First-principles data

- ordered Cd0.5Hg0.5Se0.25Te0.75 (space group R3m): PBEsol bulk modulus B0 43 GPa
- CdHg2MnS4 (space group Cm): PBEsol (remark: not the ground state) density of electronic states g(E) within roughly 0.2 eV on either side of the Fermi level 0.041 states/eV per atom, degree of spin polarisation around EF 81.61 %, maximum site-projected spin moment 4.135 μ_B
- CaIrNiSi2 (space group I-4m2): r2SCAN min. optical phonon freq. at Γ (imag. as negative) 158.4 cm-1
- InB3P2Sb2 (space group P3m1): PBEsol E_form 0.26 eV per atom
- MgZnSeS (space group I41md): r2SCAN min. optical phonon freq. at Γ (imag. as negative) -69.12 cm-1
- Y3Au2CuAl3 (space group P-62m): MACE-MPA-0 (machine-learned potential) elastic stiffness coefficient c44 56.17 GPa, Voigt-Reuss-Hill Poisson ratio ν_VRH 0.305, longitudinal wave velocity of the polycrystalline aggregate 4.273 km s⁻¹, polycrystalline transverse sound velocity 2.264 km s⁻¹, θD from elastic constants 274.4 K
- chalcopyrite ZnGeP2 (space group I-42d): HSE06 calculated minimum direct band gap 2.060 eV; vs measured: smallest direct gap 2.39 eV (300 K, reflectance spectra)
- Cs2Al2P2S (space group C2/m), +2% biaxial (001) strain at constant perpendicular cell length: HSE12s+SOC calculated minimum direct band gap 2.755 eV, total energy per atom referenced to zero strain 6.097 meV per atom, average in-plane normal stress (+ tensile, − compressive) 1.669 GPa